Simulation summary

r2SCAN+rVV10 run on C₆Ge₂Si₅Sn₃ (space group P3m1), +1.6% biaxial strain in the (0001) plane, other dimensions held finished: density of electronic states g(E) within roughly 0.4 eV on either side of the Fermi level = 0.101 states/eV per atom, strain energy per atom = 7.140 meV atom⁻¹, direction-averaged in-plane stress σip (positive for tension) = 4.786 GPa